First-principles data

[DD-PBE0 on HSE06 geometries] wurtzite aluminium nitride, Ti–C defect pair (Ti_Al–C_N), q = +1, S = 1/2, approximately C_3v symmetry: total spin-up minus spin-down population of the Al atoms = 0.03 electrons, total spin-up minus spin-down population of the C atoms = 0.61 electrons, total spin-up minus spin-down population of the N atoms = 0.16 electrons, total spin-up minus spin-down population of the Ti atoms = 0.21 electrons
[r²SCAN+rVV10] clean GaN(10-10), strained by −1.5% in its plane, reaction Ga(CH3)3(g) → Ga(CH3)2* + CH3* (dissociative adsorption; Ga(CH3)2 goes to the N atom and CH3 to the Ga atom) at two bonded surface atoms (bare Ga and bare N), 1.28 nm² cell: zero-point energy correction to the adsorption energy before reaction = 0.05 eV, zero-point vibrational contribution to the energy of reaction, with the separated reactants as the zero of energy and the product as the final state = 0.07 eV
[r²SCAN] amorphous indium gallium zinc oxide with an atomic ratio of In:Ga:Zn = 3:2:1, O atom (bonded to 2 In and 1 Ga; 3.55 Å from the defect) at an O vacancy (charge 0; the missing O was bonded to 2 In, 1 Ga and 1 Zn; nearest metals Ga at 1.5 Å, In at 2.1 Å, In at 2.6 Å, Zn at 2.9 Å and Zn at 3.0 Å) (remark: such values missed their lab check; a learned potential made the glass): ¹⁷O quadrupole coupling C_Q (eQV_zz/h) = 4.35 MHz, EFG tensor asymmetry = 0.76
[r²SCAN+rVV10 on rev-vdW-DF2 geometries] bare Ta(110), ordered monolayer of the alkyne C12H5F17 (R-C≡CH → RCC* + ½ H2, R = 1H,1H,2H,2H-perfluorodecyl), 3.72 molecules per nm², 2 per cell (remark: not checked against measurements): SAM formation energy per molecule vs the unfunctionalized surface and gas-phase precursor (negative if exothermic) = -5.19 eV, work function Φ of the uncoated substrate = 5.01 eV
[r²SCAN on r²SCAN+rVV10 geometries] hydroxylated monoclinic ZrO2(-111) surface (4.5 bridging OH/nm²), C atom (bonded to 2 H, C and Ga; C-C 1.52 Å, C-Ga 2.03 Å) of intact adsorbed GaEt3, adsorbate coverage of 0.75 per nm² (remark: a bond of the surface opens): ground-state Bader charge of C = -0.23 e, final-state Bader charge of C, including the core-hole charge = -1.14 e, increase in the adsorbate's Bader electron population with the core hole (an overestimate of the charge transfer) = 0.15
[HSE06 on r²SCAN+rVV10 geometries] polar orthorhombic (Pca21) Hf0.5Zr0.5O2 with Ca on 6.25% of the cation sites and compensating vacancies on 3.12% of the O sites, clamped to the polar phase's (001) plane at +2% biaxial strain, in its own lowest orientation, one quasi-random Hf15Zr15Ca2O62 cell (remark: not checked against measurements): highest occupied state relative to that of the polar Pca2_1 film (anion alignment) = -0.02 eV, ΔE_CBM vs polar Pca21 film (anion alignment) = 0.05 eV
[r²SCAN] TaP (I41md), free-standing 1.14 nm thick (001) film, 8 atomic layers, unlike faces with the top one Ta-terminated, with 9 Cl atoms/nm² adsorbed in an ordered layer on the top face, 300 K, current along the more conductive in-plane <100> axis (remark: not checked against measurements): G_ball/W (ΔE_F = -0.2 eV) = 8.68 G₀/nm, G_ball/W (ΔE_F = -0.1 eV) = 7.62 G₀/nm, G_ball/W (ΔE_F = +0.1 eV) = 6.19 G₀/nm, G_ball/W (ΔE_F = +0.2 eV) = 4.93 G₀/nm
[DD-r²SCAN + one-dimensional multiphonon theory with HSE06 coupling] c-boron nitride, Cr substitutional on B (Cr_B), spin magnetic moments of 4 and 5 μB in charge states -1 and -2, respectively (remark: such values missed their lab check badly, and real capture can be far faster): direct nonradiative multiphonon electron capture cross section at room temperature, initial charge state -1 = 1.4e-17 cm²
[r²SCAN] low quartz (silicon(IV) oxide), N–Al defect pair (N_O–Al_Si), energetically preferred configuration in each charge state (remark: the supercell may bias an open shell's anisotropy; not checked against measurements): lowest eigenvalue of the elastic dipole tensor in charge state 0 (positive for lattice expansion) = 0.7 eV, middle principal value of the elastic dipole tensor P_ij at q = 0 (positive = expands the crystal) = 2.8 eV, highest principal component of the elastic dipole tensor, P_max (charge state 0, positive for expansion of the host) = 6.4 eV
[HSE06 on r²SCAN geometries] amorphous indium zinc oxide with an atomic In:Zn ratio of 2:1, O atom (bonded to 3 In and 1 Zn; 3.17 Å from the defect) at an O vacancy with one H 3.3 Å away (charge -1; as H on metal; the missing O was bonded to 3 In and 1 Zn; the metals nearest to the vacant site are In at 1.8 Å, In at 1.9 Å, In at 2.0 Å, In at 3.4 Å and In at 3.5 Å) (remark: such values missed their lab check; a learned potential made the glass; metals trap two of the electrons, and in HSE06 such forms are almost never as stable as charge +1; the sign means little, as η is near 1): ¹⁷O quadrupole coupling C_Q (eQV_zz/h) = 4.11 MHz
[DLPNO-CCSD(T)/CBS//B3LYP-D4 plus ωB97M-V/SMD solvation] formation of Si(OH)(CH3)2(CH2CH3) and SiH3(OH) from Si(CH3)2(OSiH3)(CH2CH3) and H2O in aqueous solution, 1 M in pure H2O, no dissociation, no explicit solvent waters (remark: checked against only a few measurements): Δ_rG(25 °C) = 9.9 kJ/mol
[transition-state theory with Eckart tunneling on PW6B95-D3(BJ)//ωB97X-D3(BJ)] gas-phase abstraction reaction of Si(CH3)4 with NH2 to give Si(CH2)(CH3)3 and NH3: log10 of the high-pressure-limit rate constant (cm³ molecule⁻¹ s⁻¹) at 100 °C = -15.2, log10 of the high-pressure-limit rate constant (cm³ molecule⁻¹ s⁻¹) at 200 °C = -14.7, log10 of the high-pressure-limit rate constant (cm³ molecule⁻¹ s⁻¹) at 300 °C = -14.3, log10 of the high-pressure-limit rate constant (cm³ molecule⁻¹ s⁻¹) at 400 °C = -14.0